Calculated properties

| Formula | Symmetry | Method | Calculated smallest vertical QP gap minus fundamental QP gap (G₀W₀ without e–h interaction) [eV] |
|---|---|---|---|
| LaGaN2 | Pbca | G0W0 from r²SCAN | 0.02 |
| GeSe2 | I-42d | G0W0 from r²SCAN | 0.06 |
| K2Hf3O6(O2) | C2/m | G0W0 from r²SCAN | 0.00 |
| InPa3N6 | Cmc21 | G0W0 from r²SCAN | 0.12 |
| Tl2Ta3NbO11 | C2221 | G0W0 from r²SCAN | 0.05 |
| CsRbMgGeTe4 | C2 | G0W0 from r²SCAN | 0.15 |
| (Se2S2)(SO3F)2 | P-1 | G0W0 from r²SCAN | 0.07 |
| baddeleyite TiO2 | - | G0W0 from r²SCAN | 0.05 |
| BaYZrN3 | C2/c | G0W0 from r²SCAN | 0.05 |